Substitutional Be on the Ga site complexed with an In monovacancy (BeGa–VIn) in CuAu-I ordered In0.5Ga0.5As (P-4m2, no. 115) (an ordered alloy) was studied in HSE06 (remark: Be_Ga–v_In(0) can rearrange into a lower defect; the host may rearrange around Be_Ga–v_In(0); Be_Ga–v_In can rearrange into a lower defect), where its ε(−2/0) − E_v equals 0.59 eV and its E_c − ε(−2/0) equals 0.03 eV.
Within HSE06, a Sn-on-Mg antisite (SnMg) in SnMg4Se6 (Cc, no. 9) (site 4a at 0.13 0.1 0.79) (remark: further charges may be stable) is found to have an ε(+1/+2) − E_v of 0.81 eV, an E_c − ε(+1/+2) of 1.87 eV, an ε(0/+1) − E_v of 1.02 eV and an E_c − ε(0/+1) of 1.67 eV.
An Y monovacancy (VY) in Y2O2Te (I4/mmm, no. 139) was studied in HSE06, where its ε(−3/−2) − E_v equals 0.52 eV and its E_c − ε(−3/−2) equals 1.13 eV.
Within r2SCAN+rVV10 with HSE06 band edges, H in an interstitial position (H_i) in Ba2GeSb4S10 (P4_2/mbc, no. 135) (remark: further charges may be stable) is found to have an ε(−1/+1) − E_v of 1.41 eV and an E_c − ε(−1/+1) of 0.44 eV.